Computed values

## LiGe3SbSe5 (R3m, #160)
TASK results
computed excess of the least direct gap over the band gap in TASK: 0.04 eV

## ordered Cd0.5Zn0.5SiP2 (I-4, #82)
TASK results
computed excess of the least direct gap over the band gap in TASK: 0.00 eV

## defect chalcopyrite mercury gallium selenide (I-4, #82)
TASK results
computed excess of the least direct gap over the band gap in TASK: 0.00 eV